Simulation summary

When LaYAgAl in F$\bar{4}$3m, no. 216 is calculated with r²SCAN, the number of 5d electrons per lanthanum atom in filled states is 2.4, the centre of gravity of the occupied La 5d states with respect to the Fermi energy is -1.97 eV, the number of 4f electrons per lanthanum atom in filled states is 0.1, the centre of gravity of the occupied La 4f states with respect to the Fermi energy is -1.30 eV, the number of 4d electrons per yttrium atom in filled states is 1.8 and the centre of gravity of the occupied Y 4d states with respect to the Fermi energy is -1.82 eV. We ran r²SCAN on NbVCu$_{2}$Ge$_{4}$ in P4mm, no. 99 and found that its number of 4d electrons per niobium atom in filled states is 4.5, its centre of gravity of the occupied Nb 4d states with respect to the Fermi energy is -2.82 eV, its number of 3d electrons per vanadium atom in filled states is 4.1, its centre of gravity of the occupied V 3d states with respect to the Fermi energy is -1.93 eV, its number of 3d electrons per copper atom in filled states is 9.7 and its centre of gravity of the occupied Cu 3d states with respect to the Fermi energy is -3.82 eV. When ScCu3Zn2 in P63/mmc is calculated with r²SCAN, the number of 3d electrons per scandium atom in filled states is 2.0, the centre of gravity of the occupied Sc 3d states with respect to the Fermi energy is -2.09 eV, the number of 3d electrons per copper atom in filled states is 9.8, the centre of gravity of the occupied Cu 3d states with respect to the Fermi energy is -3.35 eV, the number of 3d electrons per zinc atom in filled states is 10 and the centre of gravity of the occupied Zn 3d states with respect to the Fermi energy is -7.49 eV. We ran r²SCAN on Er$_{3}$Ni$_{6}$Ga$_{2}$ in Im$\bar{3}$m, no. 229 and found that its number of 4p electrons per gallium atom in filled states is 2.5 and its centre of gravity of the occupied Ga 4p states with respect to the Fermi energy is -3.39 eV. We ran r²SCAN on Rh$_{2}$InSn in I4/mmm, no. 139 and found that its number of 4d electrons per rhodium atom in filled states is 8.5, its centre of gravity of the occupied Rh 4d states with respect to the Fermi energy is -2.74 eV, its number of 5s electrons per indium atom in filled states is 1.0, its centre of gravity of the occupied In 5s states with respect to the Fermi energy is -7.14 eV, its number of 5p electrons per indium atom in filled states is 2.0 and its centre of gravity of the occupied In 5p states with respect to the Fermi energy is -4.66 eV. We ran r²SCAN on CaSn(SO$_{4}$)$_{3}$ in R3c, no. 161 and found that its number of 2p electrons per oxygen atom in filled states is 4.9 and its band center ε_2p − E$_{VBM}$ of occupied O states is -2.83 eV. When Fe$_{2}$AlSi in P4/mmm, no. 123 is calculated with r²SCAN, the number of 3d electrons per iron atom in filled states is 7.2, the centre of gravity of the occupied Fe 3d states with respect to the Fermi energy is -1.55 eV, the number of 3p electrons per aluminum atom in filled states is 2.2, the centre of gravity of the occupied Al 3p states with respect to the Fermi energy is -4.53 eV, the number of 3p electrons per silicon atom in filled states is 2.8 and the centre of gravity of the occupied Si 3p states with respect to the Fermi energy is -4.83 eV. When Zr$_{2}$TiPd$_{4}$As$_{4}$ in Pm, no. 6 is calculated with r²SCAN, the number of 4s electrons per arsenic atom in filled states is 1.6, the centre of gravity of the occupied As 4s states with respect to the Fermi energy is -11.97 eV, the number of 4p electrons per arsenic atom in filled states is 3.7 and the centre of gravity of the occupied As 4p states with respect to the Fermi energy is -4.04 eV. We ran r²SCAN on Co2ZrAl in Fm-3m and found that its number of 3d electrons per cobalt atom in filled states is 7.8, its centre of gravity of the occupied Co 3d states with respect to the Fermi energy is -2.23 eV, its number of 4d electrons per zirconium atom in filled states is 3.3, its centre of gravity of the occupied Zr 4d states with respect to the Fermi energy is -2.75 eV, its number of 3p electrons per aluminum atom in filled states is 2.5 and its centre of gravity of the occupied Al 3p states with respect to the Fermi energy is -3.22 eV. We ran r²SCAN on Er(HSO4)3 in P21/c and found that its number of 5d electrons per erbium atom in filled states is 1.2, its band center ε_5d − E$_{VBM}$ of occupied Er states is -4.58 eV, its number of 1s electrons per hydrogen atom in filled states is 0.4, its band center ε_1s − E$_{VBM}$ of occupied H states is -8.22 eV, its number of 3p electrons per sulfur atom in filled states is 1.3 and its band center ε_3p − E$_{VBM}$ of occupied S states is -6.23 eV. We ran r²SCAN on LuCoGe in Pnma and found that its number of 5d electrons per lutetium atom in filled states is 2.3, its centre of gravity of the occupied Lu 5d states with respect to the Fermi energy is -2.87 eV, its number of 4f electrons per lutetium atom in filled states is 14, its centre of gravity of the occupied Lu 4f states with respect to the Fermi energy is -4.61 eV, its number of 3d electrons per cobalt atom in filled states is 7.9 and its centre of gravity of the occupied Co 3d states with respect to the Fermi energy is -1.96 eV. We ran r²SCAN on CaPdZn$_{3}$ in Cmcm, no. 63 and found that its number of 4d electrons per palladium atom in filled states is 9.6, its centre of gravity of the occupied Pd 4d states with respect to the Fermi energy is -3.11 eV, its number of 3d electrons per zinc atom in filled states is 10 and its centre of gravity of the occupied Zn 3d states with respect to the Fermi energy is -7.46 eV. When C$_{3}$H$_{3}$N$_{3}$O$_{2}$ in P2$_{1}$/c, no. 14 is calculated with r2SCAN+rVV10, the number of 2p electrons per carbon atom in filled states is 2.5, the band center ε_2p − E$_{VBM}$ of occupied C states is -4.86 eV, the number of 1s electrons per hydrogen atom in filled states is 0.6, the band center ε_1s − E$_{VBM}$ of occupied H states is -6.76 eV, the number of 2p electrons per oxygen atom in filled states is 4.4 and the band center ε_2p − E$_{VBM}$ of occupied O states is -3.16 eV. We ran r²SCAN on LiTl$_{2}$SbO$_{6}$ in R3, no. 146 and found that its number of 5p electrons per antimony atom in filled states is 1.1, its band center ε_5p − E$_{VBM}$ of occupied Sb states is -3.96 eV, its number of 2p electrons per oxygen atom in filled states is 5.0 and its band center ε_2p − E$_{VBM}$ of occupied O states is -1.96 eV. When Na$_{3}$Ni$_{3}$AsO$_{8}$ in P$\bar{1}$, no. 2 is calculated with r2SCAN+U, the number of 3d electrons per nickel atom in filled states is 8.1, the band center ε_3d − E$_{VBM}$ of occupied Ni states is -3.43 eV, the number of 4s electrons per arsenic atom in filled states is 0.7, the band center ε_4s − E$_{VBM}$ of occupied As states is -9.74 eV, the number of 4p electrons per arsenic atom in filled states is 1.1 and the band center ε_4p − E$_{VBM}$ of occupied As states is -6.03 eV. When Y$_{2}$Rh$_{3}$Sn$_{5}$ in Cmc2$_{1}$, no. 36 is calculated with r²SCAN, the number of 5p electrons per tin atom in filled states is 2.6 and the centre of gravity of the occupied Sn 5p states with respect to the Fermi energy is -3.14 eV.